Formula; Space group; Case; Method; Remark; Result
Ca3SnF2; Cmcm, No. 63; Va_Sn (q = 0), supercell size: 24 atoms; r2SCAN; -; "total magnetic moment per cell 2 μ_B; highest spin moment of any atom 0.042 μ_B"
NiAs-type MgTe; -; Cr_Mg, 1 in every 24 substituted; r2SCAN; -; "total magnetic moment per cell 4 μ_B; highest spin moment of any atom 3.937 μ_B"
Cs2SeF4Cl2; I4/m, No. 87; O_Cl, 1 in every 8 substituted; PBEsol; -; "total magnetic moment per cell 1 μ_B; highest spin moment of any atom 0.298 μ_B"
MgSnF6; R-3, No. 148; Sb_Sn, 1 in every 4 substituted; r2SCAN; -; total magnetic moment per cell 1 μ_B
Mg3S2Se; Cc; neutral Mg vacancy (site 2 of 3), 72-atom cell; TASK; -; "total magnetic moment per cell 2 μ_B; highest spin moment of any atom 0.478 μ_B"
MgH4O2I2; C2/m, No. 12; S_I, 1 in every 6 substituted; BEEF-vdW; -; "total magnetic moment per cell 1 μ_B; highest spin moment of any atom 0.527 μ_B"
stannite Cu2ZnGeS4; I-42m; W substituting for Ge, 1 in 4; BEEF-vdW; doubtful: the moment doesn't fit the electron count, so bands are partly filled on this k-mesh; "total magnetic moment per cell 1.704 μ_B; highest spin moment of any atom 1.125 μ_B"
rhombohedral LaAlO3; -; Zn_Al, 1 in every 14 substituted; LDA; -; "total magnetic moment per cell 1 μ_B; highest spin moment of any atom 0.094 μ_B"
MgScTaO5; Amm2, No. 38; N_O (site 2 of 6), 1 in every 30 substituted; r2SCAN+rVV10; -; "total magnetic moment per cell 1 μ_B; highest spin moment of any atom 0.632 μ_B"
α-TeO2; P41212; Ag substituting for Te, 1 in 16; PBEsol; doubtful: the moment doesn't fit the electron count, so bands are partly filled on this k-mesh; "total magnetic moment per cell 0.560 μ_B; highest spin moment of any atom 0.059 μ_B"
TiCu2; Fd-3m; Ta substituting for Ti, 1 in 8; MVS; doubtful; total magnetic moment per cell 15.44 μ_B
Ga7AlAs8; Fmm2; Fe substituting for Ga (site 1 of 3), 1 in 21; r2SCAN+rVV10; -; "total magnetic moment per cell 5 μ_B; highest spin moment of any atom 3.581 μ_B"
In5AlAs3Sb3; Pm; neutral In-on-As antisite (site 1 of 3), 24-atom cell; r2SCAN0; doubtful; total magnetic moment per cell 0.000 μ_B
MnBiSe2I; C2/m, No. 12; Si_Bi, x_Si = 16.7%; HSE06; not the ground state; "total magnetic moment per cell 29 μ_B; highest spin moment of any atom 4.561 μ_B"
HCuOF; P21/c, No. 14; Va_O (q = 0), supercell size: 32 atoms; TM; -; "total magnetic moment per cell 0.001 μ_B; highest spin moment of any atom 0.667 μ_B"
CuN3C3H4Cl; P-1; neutral Cu-on-C antisite (site 1 of 3), 24-atom cell; LDA; -; "total magnetic moment per cell 1 μ_B; highest spin moment of any atom 0.371 μ_B"
Y3In3ZrTe8; R-3m, No. 166; Hf_Y, 1 in every 6 substituted; r2SCAN+D3(BJ); doubtful; "total magnetic moment per cell 0.038 μ_B; highest spin moment of any atom 0.022 μ_B"
In3Ga4AlSb8; Cm, No. 8; Va_Ga (q = 0) (site 1 of 4), supercell size: 48 atoms; LDA; doubtful: the moment doesn't fit the electron count, so bands are partly filled on this k-mesh; "total magnetic moment per cell 0.797 μ_B; highest spin moment of any atom 0.238 μ_B"
Mg2LaNbN4; Pmn21, No. 31; Ce_La, 1 in every 4 substituted; r2SCAN; -; "total magnetic moment per cell 1 μ_B; highest spin moment of any atom 0.912 μ_B"
InGaSSe; -; Pb_Ga in a sheet, 1 in every 9 substituted; PBEsol; doubtful; "total magnetic moment per cell 0.500 μ_B; highest spin moment of any atom 0.060 μ_B"
Ti2Cl3I3; Amm2, No. 38; Sn_Ti, 1 in every 8 substituted; LDA; doubtful: the moment doesn't fit the electron count, so bands are partly filled on this k-mesh; "total magnetic moment per cell 1.504 μ_B; highest spin moment of any atom 0.433 μ_B"
Cd3InGaO6; R3m; N substituting for O (site 5 of 6), 16.7% N; PBEsol; -; "total magnetic moment per cell 1 μ_B; highest spin moment of any atom 0.692 μ_B"
KAgF6; R-3m, No. 166; Hg_Ag, 1 in every 4 substituted; PBEsol; -; "total magnetic moment per cell 1 μ_B; highest spin moment of any atom 0.261 μ_B"
Fe3O4; Amm2, No. 38; Pt_Fe (site 1 of 2), 1 in every 18 substituted; HSE03; -; "total magnetic moment per cell 4 μ_B; highest spin moment of any atom 4.117 μ_B"
SnAl4O7; Pmn21, No. 31; Bi_Sn, 1 in every 4 substituted; r2SCAN; doubtful: the cell isn't fully relaxed; "total magnetic moment per cell 1 μ_B; highest spin moment of any atom 0.182 μ_B"
RbKAuSb; P21/m, No. 11; Va_Rb (q = 0), supercell size: 32 atoms; r2SCAN; -; total magnetic moment per cell 1 μ_B
Sc6TeO12; R-3, No. 148; Ti_Sc, 1 in every 12 substituted; PBEsol+U; -; "total magnetic moment per cell 0.998 μ_B; highest spin moment of any atom 0.212 μ_B"
SrSnP2O8; P-3, No. 147; H_i (q = 0), supercell size: 36 atoms; N12; doubtful; "total magnetic moment per cell 0.002 μ_B; highest spin moment of any atom 0.002 μ_B"
rhombohedral BiFeO3; R3c, No. 161; Rh_Bi, 1 in every 8 substituted; r2SCAN+rVV10; -; "total magnetic moment per cell 0.000 μ_B; highest spin moment of any atom 3.878 μ_B"
InGaAl2P4; Amm2, No. 38; Ti_In, 1 in every 4 substituted; LDA; -; "total magnetic moment per cell 0.994 μ_B; highest spin moment of any atom 0.593 μ_B"
Ba4Ti3O10; Fmm2, No. 42; P_O (site 2 of 4), 1 in every 20 substituted; DD-RSH-CAM; -; "total magnetic moment per cell 1 μ_B; highest spin moment of any atom 0.804 μ_B"
Mg2AlTaN4; Pmn21, No. 31; C_N (site 3 of 3), 1 in every 16 substituted; r2SCAN; -; "total magnetic moment per cell 1 μ_B; highest spin moment of any atom 0.454 μ_B"